Simulation summary

Task: estimate the r²SCAN result for rhombohedral LaSc2MgAu4 (R-3m).
Answer: volume-normalized absorption cross section of a small nanosphere in water (400–700 nm) 30 μm²/μm³ and volume-normalized absorption cross section of a small nanosphere in water (700–1350 nm) 3.4 μm²/μm³

Task: estimate the r²SCAN result for orthorhombic Rh2Ge (Pnma).
Answer: volume-normalized absorption cross section of a small nanosphere in water (400–700 nm) 15 μm²/μm³ and volume-normalized absorption cross section of a small nanosphere in water (700–1350 nm) 3.8 μm²/μm³

Task: estimate the r²SCAN result for ScFeRh2 (P4/mmm).
Answer: volume-normalized absorption cross section of a small nanosphere in water (400–700 nm) 12 μm²/μm³ and volume-normalized absorption cross section of a small nanosphere in water (700–1350 nm) 3.7 μm²/μm³

Q: What does r²SCAN give for monoclinic ZrAu6In (C2/m)?
A: The volume-normalized absorption cross section of a small nanosphere in water (400–700 nm) is 13 μm²/μm³ and the volume-normalized absorption cross section of a small nanosphere in water (700–1350 nm) is 3.0 μm²/μm³.

Task: estimate the r²SCAN result for LaAuInGa2 (Imm2).
Answer: volume-normalized absorption cross section of a small nanosphere in water (400–700 nm) 13 μm²/μm³ and volume-normalized absorption cross section of a small nanosphere in water (700–1350 nm) 4.1 μm²/μm³

Task: estimate the r²SCAN result for tetragonal MoFe2GaN (P4/mmm).
Answer: volume-normalized absorption cross section of a small nanosphere in water (400–700 nm) 13 μm²/μm³ and volume-normalized absorption cross section of a small nanosphere in water (700–1350 nm) 4.1 μm²/μm³

Q: What does r²SCAN give for hexagonal Zr3Pd2In3 (P-62m)?
A: The volume-normalized absorption cross section of a small nanosphere in water (400–700 nm) is 15 μm²/μm³ and the volume-normalized absorption cross section of a small nanosphere in water (700–1350 nm) is 3.8 μm²/μm³.

Q: What does r²SCAN give for cubic V3Al2C (P4_132)?
A: The volume-normalized absorption cross section of a small nanosphere in water (400–700 nm) is 13 μm²/μm³ and the volume-normalized absorption cross section of a small nanosphere in water (700–1350 nm) is 4.7 μm²/μm³.

Task: estimate the r²SCAN result for tetragonal NbGaAl2 (I-4m2).
Answer: volume-normalized absorption cross section of a small nanosphere in water (400–700 nm) 6.5 μm²/μm³ and volume-normalized absorption cross section of a small nanosphere in water (700–1350 nm) 1.7 μm²/μm³

Q: What does r²SCAN give for monoclinic TiPd3In (C2/c)?
A: The volume-normalized absorption cross section of a small nanosphere in water (400–700 nm) is 12 μm²/μm³ and the volume-normalized absorption cross section of a small nanosphere in water (700–1350 nm) is 4.6 μm²/μm³.

Task: estimate the r²SCAN result for hexagonal Sc3Ru3Ga2B (P-62m).
Answer: volume-normalized absorption cross section of a small nanosphere in water (400–700 nm) 11 μm²/μm³ and volume-normalized absorption cross section of a small nanosphere in water (700–1350 nm) 3.6 μm²/μm³

Q: What does r²SCAN give for tetragonal YGa2Al (P4/mmm)?
A: The volume-normalized absorption cross section of a small nanosphere in water (400–700 nm) is 9.4 μm²/μm³ and the volume-normalized absorption cross section of a small nanosphere in water (700–1350 nm) is 4.3 μm²/μm³.